Simulation summary

At the r²SCAN+rVV10 level, the reaction Si-O + NH3 → Si-NH2 + H-O of one molecule with one Si-O bond in porous organosilicate glass (SiCOH) with two methyl groups to three Si (modelled as Si27C18O45H54) (at one 1.64 Å bond picked for a low transition state, with the attacked Si bonded to 3 O and 1 C, and the leaving O to 2 Si at an angle of 128° to the bond, at the transition state) (remark: the glass is a bond-switching model) shows a wavenumber of the imaginary mode with the remaining glass immobilised of 71 cm-1, a separation between the Si under attack and the departing O of 2.35 Å, a distance of the molecule's nitrogen atom from the attacked silicon atom of 1.88 Å, a d(N_molecule–H_transferred) of 1.07 Å and an interatomic distance between the departing O and the migrating H of 1.58 Å.
According to r²SCAN+rVV10, the reaction Si-H + H2 → Si-H + H2 of one molecule with one Si-H bond in a-SiCN:H with 39 at.% H (modeled as Si$_{36}$N$_{22}$C$_{28}$H$_{54}$) (at one 1.5 Å bond picked as typical, with the attacked Si bonded to 1 H, 1 N and 2 C, and the leaving H to 1 Si, at the transition state) (remark: the glass is a bond-switching model; other bonds change too) has a wavenumber of the imaginary mode with the remaining glass immobilised of 1340 cm-1, a separation between the Si under attack and the departing H of 1.81 Å, a Si–H distance (attacked atom to the molecule's attacking atom) of 1.75 Å, a d(H_attacking–H_transferred) of 1.09 Å and a distance of the transferred hydrogen atom from the leaving hydrogen atom of 1.02 Å.
At the r²SCAN+rVV10 level, the reaction Si-H + H2S → Si-SH + H2 of one molecule with one Si-H bond in hydrogenated amorphous silicon nitride (SiN:H) with 20% H (modelled as Si44N62H26) (at one 1.47 Å bond picked as typical, with the attacked Si bonded to 1 H and 3 N, and the leaving H to 1 Si, at the transition state) (remark: the glass is a bond-switching model; other bonds change too; leaves out any barrier to the bond's final parting) shows a wavenumber of the imaginary mode with the remaining glass immobilised of 770 cm-1, a separation between the Si under attack and the departing H of 1.63 Å, a distance of the molecule's sulfur atom from the attacked silicon atom of 2.63 Å, a d(S_molecule–H_transferred) of 1.72 Å and a distance of the transferred hydrogen atom from the leaving hydrogen atom of 0.95 Å.